DFT results

Compound  Space group  System  Method  Remark  Result
Hf₂CrN₃  Immm  (001)-oriented surface, 18.4 Å thick film  DFT-HSE06  -  magnetization M 0.52 μB/atom
Ca₂PN₃  Cmce  (001)-oriented surface, 5.6 Å thick film  HISS  -  valence band maximum below the vacuum level 5.03 eV
Ca₅PdAg₄  P4/mmm  (101)-oriented surface, 14.1 Å thick film  HISS  doubtful: it includes the strain energy of another functional's geometry  γ_surf 0.71 J/m^2
ordered In₀.₂₅Al₀.₇₅BAs₂  Cm  -  DFT-r2SCAN  -  a-axis lattice constant 6.461 angstrom; unit-cell edge length b 3.730 angstrom; c-axis lattice parameter 25.13 angstrom
RhPt₅  Cmmm  -  DFT-r2SCAN  -  a-axis lattice constant 3.913 angstrom; unit-cell edge length b 11.77 angstrom; c-axis lattice parameter 3.916 angstrom; density 19.85 g/cm3; avg. NN distance rNN 2.757 angstrom; minimum nearest-neighbour distance 2.756 angstrom
ordered In₀.₄Al₀.₆P₀.₈Sb₀.₂  Cm  neutral phosphorus self-interstitial, 30 atoms per supercell  DD-RSH-CAM  doubtful  computed largest eigenvalue gap in the neighborhood of the Fermi level 0.811 eV
ordered Ba₀.₅Ca₀.₅O₁₀  I4/mmm  -  rev-vdW-DF2  doubtful: the cell and its end members may not have kept one structure  energy relative to the composition-weighted average of BaO₁₀ and CaO₁₀ in their P4/mmm forms -6.619 meV/atom
NiSn₃  P6₃/m  (0001)-oriented surface, 7.9 Å thick film  r2SCAN+rVV10  -  WF 4.23 eV
Sr5PtAg2  C2/c  Cd substituting for Ag, 25% Cd  r2SCAN+SOC  -  DOS within ~0.4 eV of EF 0.612 states/eV per atom
TiCoAl  P6₃/mmc  (101̄0)-oriented surface, 10.8 Å thick film  DFT-HSE06  -  DOS within ~0.2 eV of EF 0.276 states/eV per atom
ZrS  P4/nmm  (100)-oriented surface, 8.9 Å thick film  MS1  -  WF 3.05 eV
Rb₂AgCrCl₆  Fm3̄m  neutral silver antisite on the chromium site, 40-atom supercell, referenced to the pure elements  DFT-PBEsol  doubtful  energy of formation 2.75 eV
Ti₄SiBi₂  I4/mcm  (101)-oriented surface, 11.1 Å thick film  optB88-vdW  -  WF 3.68 eV
V2W4CN5  P3m1  S substituting for N (site 5 of 5), 5% S  DFT-PBEsol  doubtful: the cells may differ in a second way, such as a distortion that only some of them made, so their differences needn't come from the stated change  DOS within ~0.4 eV of EF 0.290 states/eV per atom
Ba₂SnTe₃  P3̄m1  -  r2SCAN+SOC  doubtful: it includes the strain energy of another functional's geometry  E_form -1.44 eV atom⁻¹
Sr₂Ni₄Ga₃Sn  C222  lead substitutional on gallium (4-fold site), 1 of 9 replaced  TASK  -  DOS within ~0.4 eV of EF 0.508 states/eV per atom